DFT results

## Ti<sub>4</sub>C<sub>3</sub>N [Pm-3m], O<sub>N</sub> defect, 1-in-4 replacement
DFT-PBEsol results
lattice constant a: 4.271 Å
mean distance from the doped site to its 6 nearest neighbours: 2.184 Å
change in volume per atom: 0.113 %

## Hf<sub>3</sub>Se<sub>5</sub>S, 2D sheet
hybrid DFT (HSE06) results
electron affinity: 4.8 eV

## Si<sub>5</sub>GeN<sub>8</sub> [I-4]
PET-OMAD-S+D3(BJ) (machine-learned potential) results
energy of mixing from Si3N4 and Ge3N4 in the I-43d structure: 3.551 meV/atom

## Ni<sub>3</sub>In<sub>2</sub>Bi<sub>2</sub> [C2/m], (001)-oriented surface, 5.1-Å-thick slab
DFT-PBEsol results
surface energy: 0.8 J/m2